DFT results

WC predicts that half-Heusler TiIrSb [F-43m] has a volume of 19.1 Å³ per atom. PBEsol gives chalcopyrite CuGaS2 [I-42d] (under biaxial strain of -1.5% in the (001) plane) an energy relative to the unstrained cell of 2.736 meV/atom and a mean in-plane stress, positive in tension of -1.619 GPa. WC predicts that Co5 Cu4 La2 Ni1 [Cmmm] has a magnetic moment of 0.53 μB per atom. vdW-DF3-opt2 gives As1 B1 Si2 [I-42d] a volume of 16.4 Å³ per atom.